Crystal; Symmetry; Theory; Result
ZrCoB₄; No. 55; DFT-r2SCAN; "Re(ε) at 633 nm 1.3; imaginary part of the relative permittivity at 633 nm 16"
YbCoC₂; No. 38; DFT-r2SCAN; "ρλ figure of merit along the worst transport axis 57.2 ×10⁻¹⁶ Ω m²; degree of spin polarization of the current 60 %"
Sc₆P₃TeS₂; No. 12; DFT-r2SCAN; C46 -7.2 GPa
H₂SO₅; No. 61; r²SCAN+rVV10 shifted to the HSE06 gap; "photon energy at which the direct absorption coefficient reaches 1 μm⁻¹ 7.43 eV; calculated energy difference ΔE (absorption onset minus band gap) 0.16 eV; photon energy at which the direct absorption coefficient reaches 10 μm⁻¹ 8.20 eV; α_direct at λ = 589 nm 0.00 per μm; theoretical maximum power conversion efficiency of a 0.5 μm thick solar cell from direct absorption 0.0 %"